Computed values

| crystal | case | functional | remark | result |
|---|---|---|---|---|
| α-cristobalite SiO2(101) with 4.9 ≡Si-OH per nm² (one OH per surface Si bearing it) | etch step (*O)2SiF2 + HF(g) → (*O)SiF3 + *OH (HF breaking the Si-O back bond; once the site has reacted with 1 HF), 1.63 nm² slab cell | ωB97M-V//r²SCAN+rVV10 with a CCSD(T) cluster correction | not checked against measurements | pre-reaction adsorption energy, negative for a bound state -0.57 eV; reaction energy with the separated reactants as the zero of energy -0.20 eV |
| 0.25 ML O(hcp)/Ru(0001)-(2×2) | Si atom (bonded to 3 H and Cl) of intact adsorbed SiH3Cl, surface coverage 0.99 nm⁻² | RPBE ΔSCF on r²SCAN+rVV10 geometries | not checked against measurements; at best metastable, as a reacted form is lower | Si 2p3/2 core-level shift with respect to gaseous SiH3Cl (its Si bound to 3 H and Cl) after addition of the adsorbate-free surface work function -1.64 eV |